Q: What does rev-vdW-DF2 give for the band of the rock of NH2 bonded to N and Ru (mixed with the twist of NH2 bonded to N and Ru; one mode per cell) at the reacting site after the step O-Ru(EtCp)* + N2H4 → O-Ru(NHNH2)* + EtCpH (earlier: Ru(EtCp)(dmpd) binds at O-H and loses dmpd as Hdmpd; dmpd = 2,4-dimethylpentadienyl) on α-cristobalite SiO2(101) surface with 4.9 single silanol groups per nm² (1.6 nm² surface cell) (remark: not checked against measurements; the product may have lower forms; less sure, as it couples to atoms that were held)?
A: The infrared intensity (per cell, field normal to the surface) is 4.1 km/mol.

Task: estimate the r²SCAN+rVV10 result for Br-substituted rutile GeO2(110) (initially bare, 5.6 O/nm² replaced, 2 Br per O) (1.07 nm² supercell) (remark: a rebuilt layer, which a real surface needn't reach; sensitive to the slab's thickness).
Answer: highest occupied level of the slab's upper half (relative to vacuum) -7.28 eV and lowest unoccupied level of the slab's upper half (relative to vacuum) -4.24 eV